DFT results

crystal, symmetry, method, remark, highest Γ-point phonon frequency [cm⁻¹]
monoclinic PtAuBi3, P2_1/m, GGA-PBEsol, without LO-TO splitting, 140